Calculated properties

| crystal | symmetry | system | functional | calculated band gap [eV] |
|---|---|---|---|---|
| Mg2Co3Fe3C2 | P4mm | +1% uniaxial strain along [110] | BLYP | 0.00 |